{"compound": "4H-SiC", "space_group": "P63mc", "system": "Si on C's site next to a vacancy of C, on the quasi-cubic site of C and the quasi-cubic site of C, net spin 0 μB at charge +2 and 1 μB at charge +1", "method": "HSE06", "remark": "such values missed their lab check", "emission width at 0 K (electron capture at charge +2) [eV]": 0.36, "emission width at 0 K (hole capture at charge +1) [eV]": 0.37}
{"compound": "baddeleyite-type hafnia", "system": "Ni(i) center, spin state with total moment 1 μB for defect charge +1 and 0 μB for defect charge 0", "method": "DD-r²SCAN", "remark": "a lower electronic state was found; one vibration describes it poorly; the host also self-traps holes; such values missed their lab check", "emission width at 0 K (hole capture at charge 0) [eV]": 0.38}
{"compound": "silicon", "system": "Sn(Si)-Ga(Si) complex, spin state with total moment 0 μB for defect charge +1 and 1 μB for defect charge 0", "method": "HISS", "remark": "one charge would lose its carrier to a band; such values missed their lab check", "emission width at 0 K (electron capture at charge +1) [eV]": 0.14}